Calculated properties

* O4TiZr [Pc, No. 7], (010) surface plane, 10.0 Å thin film: DFT (PBE) mean distance to the closest neighbouring atom 1.896 Å, separation of the film's two opposite outermost atomic planes 9.428 Å, shortest interatomic distance d_min 1.777 Å
* LiORb [P63/mmc, No. 194], (11-20) surface plane, 5.1 Å thin film: DFT-LDA ionization potential (IP) 2.95 eV
* Hf3Ge2 [P4/mbm], (100) surface, 10.6 Å film: DFT (r2SCAN) electronic DOS in a window of about ±0.2 eV centered on the Fermi energy 0.736 states/eV per atom
* Ge2SSe2Sn [P3m1, No. 156], neutral antisite Sn on the Ge sublattice (next to 3 S and 3 Se), 24-atom host supercell: DFT (PBEsol) avg. 1NN radial relaxation around the defect (+ outward, − inward) 0.078 Å, largest displacement of a host atom 0.107 Å
* Li3Al2 [R-3m]: PBE+D3(BJ) (remark: doubtful: it includes the strain energy of another functional's geometry) E_form -0.20 eV/atom
* MgO6Zn5 [P31m, No. 157]: DFT (PBEsol) (remark: without LO-TO splitting) top zone-centre optical mode 537 cm-1
* Co2InScZr [Cmmm, No. 65]: DFT-LDA average volume per atom 15.8 Å³ per atom
* Cs2FN [Imm2, No. 44], (100) surface plane, 5.6 Å thin film: DFT (r2SCAN) (remark: doubtful: it includes the strain energy of another functional's geometry) surface energy σ -1.18 J/m2